Simulation summary

Compound & Symmetry & System & Method & Remark & Formation energy [eV] \\
\hline
InN$_{4}$Sc$_{2}$Y & P2/m, monoclinic & $\mathrm{In_{Sc}}^{0}$ defect (site 1 of 2), 32-atom supercell, elemental reference states & DFT (PBE) & - & 4.51 \\
In2AlN3 & Cmc21 & neutral In vacancy (site 2 of 2), 24-atom cell, from the pure elements & DFT-LDA & doubtful: it includes the strain energy of another functional's geometry & 6.80 \\
Mg$_{2}$O$_{3}$Zn & C2/m, monoclinic & $\mathrm{Zn_{Mg}}^{0}$ defect, biaxial ε$_{∥}$ = -1% in (11$\bar{2}$0) ({110} in cubic indices), 24 atoms/cell, μ$_{i}$ from the pure elements & MACE-MPA-0 (machine-learned potential) & - & 2.80 \\
PtS$_{2}$Se$_{2}$Ta & P$\bar{3}$m1, trigonal & $\mathrm{V_{Ta}}^{0}$ defect, 24-atom supercell, elemental reference states & MACE-MPA-0 (machine-learned potential) & doubtful: it includes the strain energy of another functional's geometry & 2.42 \\